La2AlSi2 (space group Immm) by PBEsol → density 5.28 g/cm³, states at Fermi level 0.86 per eV per atom
La3Ru2CuI (space group R3m) by r2SCAN, from the Fermi surface → mean plasma frequency 2.02 eV
LiAlBr4 (space group P21/m) by PBEsol → density 3.29 g/cm³
ThAg2As2 (space group P-3m1) by HSE06 (remark: without LO-TO splitting) → highest zone-center phonon frequency 182 cm-1